| Crystal | Space group | Functional | Remark | Formation energy [eV/atom] |
|---|---|---|---|---|
| TlZrS2Cl | P21/m | hybrid DFT (HSE06) | - | -1.48 |
| monoclinic MoSeTe | Pm, monoclinic | RPA@r2SCAN | - | -0.52 |
| cubic SnIr7 | Fm-3m, cubic | DFT (LDA) | - | 0.03 |
| rhombohedral In2Bi2SrO7 | R32, rhombohedral | DFT (r2SCAN) | - | -1.67 |
| tetragonal AuKC2 | P4_2/mmc, tetragonal | DFT (LDA) | - | 0.35 |
| rhombohedral Bi2Al5AsSb2 | R3m, rhombohedral | r2SCAN+SOC | - | -0.18 |
| monoclinic Cd3SbClI2 | Pm, monoclinic | DFT (r2SCAN) | - | -0.69 |
| orthorhombic TiSc2Se4 | Cmmm, orthorhombic | DFT (r2SCAN) | doubtful | -1.76 |
| rhombohedral Zr3Te2Se | R32, rhombohedral | DFT-PBEsol | - | -1.11 |
| monoclinic MgCa2Te3 | Cc, monoclinic | DFT (r2SCAN) | - | -1.43 |
| tetragonal Al2ZnZr | P4/mmm, tetragonal | hybrid DFT (HSE06) | doubtful: it includes the strain energy of another functional's geometry | -0.53 |
| rhombohedral NbSi3C4 | R3m, rhombohedral | rev-vdW-DF2 | doubtful: it includes the strain energy of another functional's geometry | -0.09 |
| orthorhombic Ru3Ir | Imm2, orthorhombic | SevenNet-0 (machine-learned potential) | - | -0.03 |
| monoclinic CuZnBa4O6 | C2/m, monoclinic | r2SCAN+rVV10 | - | -2.32 |
| tetragonal Mo10ScLa | I4/mmm, tetragonal | PET-OMAD-S (machine-learned potential) | - | 0.16 |
| cubic ScLa3O | Pm-3m, cubic | mBEEF | doubtful: it includes the strain energy of another functional's geometry | -1.24 |
| monoclinic Y4PSbBi2 | P2/m, monoclinic | hybrid DFT (HSE06) | - | -1.34 |
| cubic LiCsTeO4 | F-43m, cubic | r2SCAN+D4 | - | -1.56 |
| Mn2FeOsSi8 | I4/mmm | PET-OMat-S (machine-learned potential) | - | -0.30 |
| rhombohedral GeBiSe3 | R-3, rhombohedral | MACE-MPA-0+D3(BJ) (machine-learned potential) | - | -0.35 |
| orthorhombic AlCuNi | Cmcm, orthorhombic | AM05 | - | -0.42 |
| monoclinic BSH | P2_1/m, monoclinic | r2SCAN+D3(BJ) | - | -0.31 |
| orthorhombic SnAgPdBaGe | Imm2, orthorhombic | optB86b-vdW | - | -0.53 |
| tetragonal AlHfS | P4/nmm, tetragonal | rev-vdW-DF2 | - | -1.06 |